Calculated properties

HSE06+D3 predicts that tetragonal NH4Hg2I3 (space group P-42m, no. 111) has a ΔHf of -0.3 eV/atom.

r2SCAN meta-GGA predicts that monoclinic W(NH3)O3 (space group Cm, no. 8) has a mass density of 5.15 g/cm3, a signed distance to the hull of all other phases (positive above) of -19 meV atom⁻¹ and a cohesive energy (E_coh) of 4.90 eV/atom.